monoclinic In₂Ga₂SSe₃ [No. 6], 2D slab, 1-layer-thick film
functional: r²SCAN
remark: doubtful: it includes the strain energy of another functional's geometry
formation energy from the elements: -0.68 eV per atom

rhombohedral TaSSe [No. 160]
functional: r2SCAN+D3(BJ)
formation energy from the elements: -1.09 eV per atom

rhombohedral ZrSe₂ [No. 166]
functional: PET-OMat-S (machine-learned potential)
remark: doubtful: it includes the strain energy of another functional's geometry
formation energy from the elements: -1.35 eV per atom

trigonal Na₂Ta₂SeS₃ [No. 156]
functional: HSE
remark: doubtful: it includes the strain energy of another functional's geometry
formation energy from the elements: -1.27 eV per atom

tetragonal Sr₄IrAu [No. 123]
functional: optPBE-vdW
remark: doubtful: it includes the strain energy of another functional's geometry
formation energy from the elements: -0.46 eV per atom

In4AgAu7Bi2Sb2 [Cm]
functional: r²SCAN
formation energy from the elements: -0.09 eV per atom

RuRh5Al6 [Immm]
functional: r2SCAN+D3(BJ)-ATM
formation energy from the elements: -1.14 eV per atom

orthorhombic Pb₄CdS₅ [No. 71]
functional: PET-MAD-S 1.6 (machine-learned potential)
formation energy from the elements: -0.70 eV per atom

rhombohedral Pd₃AuSb₈ [No. 148]
functional: optB88-vdW
remark: doubtful: it includes the strain energy of another functional's geometry
formation energy from the elements: -0.15 eV per atom

rhombohedral CoAg₂Al₂ [No. 160]
functional: HSE
remark: doubtful: it includes the strain energy of another functional's geometry
formation energy from the elements: -0.02 eV per atom

monoclinic Ba₃In₂AsP₃ [No. 8]
functional: LDA
remark: doubtful: it includes the strain energy of another functional's geometry
formation energy from the elements: -0.83 eV per atom

trigonal Sc₂AgAuAl₂ [No. 143]
functional: PET-OMAD-S (machine-learned potential)
formation energy from the elements: -0.59 eV per atom